Simulation summary

Q: What does RPBE give for an orthorhombic GaAl$_{4}$As$_{5}$(1 0 0) slab (Imm2) (t$_{film}$ = 6.1 Å)?
A: The ionization energy is 5.1 eV.

Q: What does PBE give for the (110) surface of YSc3InN5 (I4mm) (4.6 Å film)?
A: The electron affinity is 2.4 eV.